Simulation summary

According to r2SCAN with a full core hole, the O atom (of those within 4 Å) whose 1s level changes most at an O vacancy (charge 0) in low-density amorphous InGaZnO4 (4.75 g/cm³) (remark: such values missed their lab check; a learned potential made the glass; some sites aren't minima in HSE06; some sites include a lasting rearrangement of the glass) has a spectral center of mass of the oxygen K-edge XAS within 528–548 eV, after 1 eV broadening and alignment to the measured ZnO peak, mean over 15 sites of 538.42 eV, an O K-edge NEXAFS centroid position over 528–548 eV, lowest among 15 sites, after broadening by 1 eV and aligning to the peak measured for ZnO of 538.08 eV, a highest O K-edge XAS centroid among 15 sites (528–548 eV window, 1 eV broadening, aligned to the experimental peak of ZnO) of 539.02 eV, an O K-edge centroid scatter (1σ, 15 sites) of 0.22 eV, a centre of gravity of the oxygen K-edge absorption spectrum in the range 528–548 eV (broadened by 1 eV, calibrated to the experimental ZnO peak), mean for the 3 sites with 2 In and 1 Ga nearest neighbours of 538.43 eV and an O K-edge NEXAFS centroid position (528 to 548 eV, broadened by 1 eV, energy axis calibrated on the experimental ZnO peak, mean of the 4 absorbing sites with a first coordination shell of 1 In, 1 Ga and 1 Zn) of 538.48 eV.